formula; space group; case; functional; remark; result
(11-20)-oriented HfTi2C2 surface; R-3m, #166; 7.9 Å film; DFT-HSE06; -; D(E) averaged from about 0.2 eV below to about 0.2 eV above EF 0.422 states/eV per atom
(11-20)-oriented V2SiN2S2 surface; P-6m2, #187; 7.5 Å film; DFT-r2SCAN; -; E_vac − E_CBM 5.5 eV
CdHg2Te3; P3m1; neutral Hg vacancy (site 1 of 4), 36-atom cell, from the pure elements; DFT-r2SCAN; doubtful; formation energy 1.7 eV
Ba2CuZn3Sn4; C222, #21; point defect Bi_Sn (site 1 of 3), 1 in 12; PET-MAD-S 1.6 (machine-learned potential); -; ΔE_sub 0.1 eV
In3Ga2PSb4; Imm2, #44; -; PET-OMAD-S (machine-learned potential); -; lowest optical phonon frequency at Γ (imaginary shown as negative) 34.98 cm⁻¹
PtPd2Ag6; C2/m, #12; -; DFT-r2SCAN; -; minimum atomic pair distance r_min 2.819 Å
Co2PtNi; I4/mmm; (100) surface, 7.2 Å film; WC; -; work function 4.7 eV
(110)-oriented CrMnRuSb surface; F-43m, #216; 8.6 Å film; DFT-PBEsol; doubtful: the cells may be in different spin or electronic states, so their differences needn't come from the stated change; γ_surf 2.0 J m-2
NbVS5; P21/m, #11; point defect Ta_V, 1 in 4; DFT-r2SCAN; doubtful: it includes the strain energy of another functional's geometry; ΔE_sub -1.7 eV
Cu2ZnSiS2Te2; Fmm2, #42; point defect I_Te, 1 in 8; DFT-r2SCAN; -; ΔE_sub 1.1 eV
(100)-oriented TaWMo surface; Fmm2, #42; 6.4 Å film; rev-vdW-DF2; -; D(E) averaged from about 0.2 eV below to about 0.2 eV above EF 1.377 states/eV per atom
Y2ZnIn; -; (110) film, about 8 Å thick; DFT-PBEsol; -; work function 3.7 eV